Simulation summary

We ran B3LYP-D4/C-PCM on the first TS of aqueous H2O2-mediated Ge-Sn bond oxidation in the GeSn model cluster GeH2(OH)-SnH3 (3 further explicit waters, etchant at 1 mol/L, multistep oxidation; at this point: Ge-O forms and 2 H transfers) and found that its internuclear distance of the scissile Ge–Sn bond to the leaving group is 2.626 Å, its imaginary-mode frequency νi (magnitude) is 294 1/cm, its d(Ge–O) of the forming bond is 2.154 Å and its attack angle relative to the bond to the leaving group is 91 °.